[r2SCAN on HSE06 geometries] monoclinic ZrO2, Ga_Zr–F_i pair, charge -1, spin 1/2, about C1 symmetry, nucleus: O with 1 O at 2.07 Å and 3 Zr at 2.22 to 2.27 Å, part of the defect and with the most spin (remark: this charge is never the stable one; in a test radical the isotropic part was over 25% off the all-electron value): isotropic hyperfine parameter a for ¹⁷O = -88.4 MHz, ¹⁷O anisotropic HFCC A_aniso (A∥ = A_iso + 2A_aniso) = -95.3 MHz
[r2SCAN on HSE06 geometries] zircon-type ZrSiO4, Y_Zr, charge +1, spin 1, about C1 symmetry, nucleus: O with 1 Si at 1.60 Å, 1 Zr at 2.17 Å and 1 Y at 2.34 Å, 3.15 Å from the atom with the most spin (remark: in a test radical the isotropic part was over 25% off the all-electron value): isotropic hyperfine parameter a for ¹⁷O = -3.83 MHz, ¹⁷O anisotropic HFCC A_aniso (A∥ = A_iso + 2A_aniso) = -7.09 MHz
[r2SCAN on HSE06 geometries] ZrHfO4 [Pc, No. 7], C_O–Ti_Hf pair, polar orthorhombic phase, Hf and Zr in alternate (001) planes, charge +1, spin 1/2, on the O site with 2 Hf and 1 Zr at a mean 2.11 Å, about C1 symmetry, nucleus: O with 2 Hf at 2.12 to 2.24 Å and 2 Zr at 2.15 to 2.24 Å, 4.75 Å from the atom with the most spin (remark: this charge is never the stable one; in a test radical the isotropic part was over 25% off the all-electron value): isotropic hyperfine parameter a for ¹⁷O = -8.48 MHz, ¹⁷O anisotropic HFCC A_aniso (A∥ = A_iso + 2A_aniso) = -1.48 MHz
[r2SCAN on HSE06 geometries] sapphire (Al2O3), La_Al–Zr_Al pair, charge +2, spin 1/2, about C1 symmetry, nucleus: O with 4 Al at 1.88 to 2.24 Å and 1 O at 2.09 Å, with the most spin (remark: in a test radical the isotropic part was over 25% off the all-electron value): isotropic hyperfine parameter a for ¹⁷O = -76.8 MHz, ¹⁷O anisotropic HFCC A_aniso (A∥ = A_iso + 2A_aniso) = -75.7 MHz
[HSE] ZnGaInO4 [P2/m, No. 10], W_In, Ga and Zn ordered in rows, charge +1, spin 1, on the In site with 6 O at a mean 2.19 Å, about C2h symmetry, nucleus: O with 1 W at 2.02 Å, 1 Zn at 2.04 Å and 2 In at 2.19 to 2.25 Å, 2.02 Å from the atom with the most spin, mean of 4 alike (remark: sensitive to the k-mesh): isotropic hyperfine parameter a for ¹⁷O = -0.80 MHz, ¹⁷O anisotropic HFCC A_aniso (A∥ = A_iso + 2A_aniso) = -2.71 MHz, e²qQ/h for ¹⁷O = 0.66 MHz, η_EFG = 0.68, Voronoi spin population of the atom = 0.048 electrons, PAW-sphere p spin population of the atom = 0.003 electrons
[r2SCAN on HSE06 geometries] bixbyite In2O3, Al_In–Mo_In pair, charge +1, spin 1, on the In site with 6 O at a mean 2.18 Å and the In site with 6 O at a mean 2.19 Å, about C1 symmetry, nucleus: O with 1 Mo at 2.01 Å, 1 Al at 2.15 Å and 2 In at 2.25 to 2.28 Å, 2.01 Å from the atom with the most spin (remark: in a test radical the isotropic part was over 25% off the all-electron value): isotropic hyperfine parameter a for ¹⁷O = -1.41 MHz, ¹⁷O anisotropic HFCC A_aniso (A∥ = A_iso + 2A_aniso) = -3.20 MHz
[DD-PBE0 on HSE06 geometries] ferroelectric orthorhombic HfO2, Ti_Hf, charge -2, spin 1, about C1 symmetry, nucleus: O with 3 Hf at 2.11 to 2.17 Å and 1 Ti at 2.19 Å, 2.19 Å from the atom with the most spin (remark: the electron may be partly the host's own): isotropic hyperfine parameter a for ¹⁷O = 2.08 MHz, ¹⁷O anisotropic HFCC A_aniso (A∥ = A_iso + 2A_aniso) = 0.51 MHz, e²qQ/h for ¹⁷O = -1.38 MHz, Voronoi spin population of the atom = 0.032 electrons
[DD-PBE0 on HSE06 geometries] tetragonal SrTiO3 [I4/mcm], Al on Ti's site next to F on O's site, charge +1, spin 1/2, on the O site with 4 Sr and 2 Ti at a mean 2.49 Å, about C1 symmetry, nucleus: O with 1 Al at 1.88 Å, 1 Ti at 1.90 Å and 3 Sr at 2.75 to 2.80 Å, 2.71 Å from the atom with the most spin (remark: some of the distortion may be the host's own): isotropic hyperfine parameter a for ¹⁷O = -1.29 MHz, ¹⁷O anisotropic HFCC A_aniso (A∥ = A_iso + 2A_aniso) = -3.20 MHz, e²qQ/h for ¹⁷O = -1.33 MHz, Voronoi spin population of the atom = 0.017 electrons
[PBEsol on HSE06 geometries] hafnon (HfSiO4), F_O–H_i pair, charge -1, spin 1/2, about C1 symmetry, nucleus: O with 1 Si at 1.61 Å and 2 Hf at 2.20 Å, 2.2 Å from the atom with the most spin (remark: this charge is never the stable one): isotropic hyperfine parameter a for ¹⁷O = 1.49 MHz, ¹⁷O anisotropic HFCC A_aniso (A∥ = A_iso + 2A_aniso) = -1.16 MHz, Voronoi spin population of the atom = 0.032 electrons
[r2SCAN on HSE06 geometries] α-quartz GeO2, Mg_Ge, charge +2, spin 2, about C1 symmetry, nucleus: O with 2 Ge at 1.75 to 1.76 Å, 5.56 Å from the atom with the most spin (remark: a lower, rearranged state exists; the ground state is unsure; in a test radical the isotropic part was over 25% off the all-electron value): isotropic hyperfine parameter a for ¹⁷O = -5.04 MHz, ¹⁷O anisotropic HFCC A_aniso (A∥ = A_iso + 2A_aniso) = -1.80 MHz
[DD-PBE0 on HSE06 geometries] cubic Y2O3, Ca_Y–Zr_Y pair, charge +1, spin 1/2, on the Y site with 6 O at a mean 2.28 Å and the Y site with 6 O at a mean 2.28 Å, about C1 symmetry, nucleus: O with 3 Y at 2.24 to 2.29 Å and 1 Ca at 2.35 Å, 2.95 Å from the atom with the most spin: isotropic hyperfine parameter a for ¹⁷O = -2.64 MHz, ¹⁷O anisotropic HFCC A_aniso (A∥ = A_iso + 2A_aniso) = -4.05 MHz, e²qQ/h for ¹⁷O = 0.81 MHz, Voronoi spin population of the atom = 0.022 electrons
[HSE] α-quartz SiO2 [P3221, No. 154], Ga_Si–S_O pair, charge 0, spin 1/2, about C1 symmetry, nucleus: O with 2 Si at 1.62 Å, 3.08 Å from the atom with the most spin: isotropic hyperfine parameter a for ¹⁷O = -12.1 MHz, ¹⁷O anisotropic HFCC A_aniso (A∥ = A_iso + 2A_aniso) = -3.59 MHz, e²qQ/h for ¹⁷O = -5.38 MHz, η_EFG = 0.27, Voronoi spin population of the atom = 0.026 electrons, local s-channel spin population (PAW-sphere projection) = 0.002 electrons
[PBEsol on HSE06 geometries] β-Ga2O3 [C2/m], Ca on Ga's site next to Si on Ga's site, charge +1, spin 1/2, on the Ga site with 4 O at a mean 1.84 Å and the Ga site with 6 O at a mean 2.00 Å, about C1 symmetry, nucleus: O with 2 Ga at 1.91 to 2.06 Å and 1 Ca at 2.32 Å, with the most spin: isotropic hyperfine parameter a for ¹⁷O = -22.8 MHz, ¹⁷O anisotropic HFCC A_aniso (A∥ = A_iso + 2A_aniso) = -77.2 MHz, e²qQ/h for ¹⁷O = -7.17 MHz, Voronoi spin population of the atom = 0.529 electrons
[PBEsol on HSE06 geometries] rutile SnO2, Al_Sn–Ta_Sn pair, charge +1, spin 1/2, about Cs symmetry, nucleus: O with 1 Al at 2.03 Å and 2 Sn at 2.21 to 2.25 Å, with the most spin: isotropic hyperfine parameter a for ¹⁷O = -18.3 MHz, ¹⁷O anisotropic HFCC A_aniso (A∥ = A_iso + 2A_aniso) = -66.1 MHz, e²qQ/h for ¹⁷O = -3.23 MHz, Voronoi spin population of the atom = 0.460 electrons